Calculated properties

PBE gives Zr3Co3Ge2Si in P-6 (remark: doubtful: it includes the strain energy of another functional's geometry) a formation energy of -0.7 eV atom⁻¹.
MACE-MPA-0 (machine-learned potential) gives AuO2 in Fd-3m a formation energy of 0.1 eV atom⁻¹.
PBEsol predicts that LiCuMn4S8 in F-43m has a formation energy of -0.7 eV atom⁻¹.
WC gives SrHfBi2Sb2 in Aem2 (remark: doubtful: it includes the strain energy of another functional's geometry) a formation energy of -0.3 eV atom⁻¹.
PBE+U predicts that Rb2LiCr3F12 in R-3m has a formation energy of -3.1 eV atom⁻¹.
LDA predicts that Na2ClI in R-3m has a formation energy of -1.7 eV atom⁻¹.
PBE gives In4AlAs5 in I-4 a formation energy of -0.3 eV atom⁻¹.
optB88-vdW gives ScYAl2O6 in P-3m1 a formation energy of -3.6 eV atom⁻¹.
PBE+U predicts that Gd2Au3In5 in P-4m2 has a formation energy of -0.3 eV atom⁻¹.
PBEsol predicts that CoGe2 in Cmce has a formation energy of -0.2 eV atom⁻¹.
AM05 gives BaPbTi2O6 in Amm2 a formation energy of -2.8 eV atom⁻¹.
PBE predicts that V8NiAg2Cu in P4/mmm has a formation energy of 0.1 eV atom⁻¹.